[r²SCAN] W2Ir9Pd (P4/mmm), V_{Pd}^0 center, 48 atoms/cell: average DOS within approximately ±0.4 eV of the Fermi level = 0.649 states/eV per atom